At the r2SCAN+D3(BJ) level, Pt2HfS5Te (space group Cm, monoclinic) shows a formation energy of -0.80 eV per atom.
According to PBEsol, a (100)-oriented film of titanium silicide TiSi (approx. thickness 10 Å, C instead of the outermost Si) has a work function of 3.05 eV.